bare (010) surface of NiSi (space group Pnma, b < a and b < c), surface Si atom (bonded to 4 Ni, and to In of the adsorbate; level with the adsorbate-free surface's top heavy atom; one of 2 alike) beside reacted InMe3 (split into CH3In (on Ni and Si) and 2 × CH3 (on Si)), coverage 0.89 × 10¹⁴ cm⁻²
functional: r2SCAN on r2SCAN+rVV10 geometries
remark: the thin slab distorts; the surface is metastable, as it has a lower form; other products may be lower
Si Bader charge (ground state): 0.29 e
Bader charge of Si with the core hole (hole charge included): -0.43 e
full span of initial-state Si 2p3/2 XPS shifts within the set of like atoms (highest − lowest): 0.16 eV